First-principles data

| formula | space group | theory | theoretical VBM–CBM gap [eV] |
|---|---|---|---|
| cubic ordered Al0.75Ga0.25P | P-43m | GW (G0W0 from PBE) | 2.2 |